amorphous In-Ga oxide (In:Ga = 1:2), O atom (bonded to 3 Ga at 1.86 to 1.89 Å), defect-free, quenched sample 1 by HSE06 on r²SCAN geometries (remark: such values missed their lab check; a learned potential made the glass) → quadrupole coupling C_Q of ¹⁷O 3.75 MHz
amorphous InGaZnO4 of low density (5.24 g/cm³), O atom (bonded to 1 In, 1 Ga and 1 Zn; to 1 In, 1 Ga and 2 Zn without the defect; 2.75 Å from the defect) at an O vacancy holding one H (charge -1; as H on metal; the missing O was bonded to 1 In, 2 Ga and 1 Zn; nearest metals Zn at 1.6 Å, In at 2.0 Å, Ga at 2.3 Å, In at 3.2 Å and Ga at 3.4 Å) by HSE06 on r²SCAN geometries (remark: such values missed their lab check; a learned potential made the glass; it may ionize in a larger cell; metals trap two of the electrons, and in HSE06 such forms are almost never as stable as charge +1) → quadrupole coupling C_Q of ¹⁷O 5.38 MHz